At the rev-vdW-DF2 level, a 2D form of GeBiSbTe₄ (R3m, no. 160) (2L) shows a calculated bandgap energy of 0.00 eV. Measurements on bulk GeBiSbTe4 (trigonal, R-3m) find a band gap of 0.2 eV.